DFT results

ordered Ge0.25Si0.75 [P-4m2, tetragonal], -4.5% biaxial strain parallel to (001) by Tersoff (force field) -> lowest ω_opt(Γ) (< 0 if imaginary) 210.9 cm^-1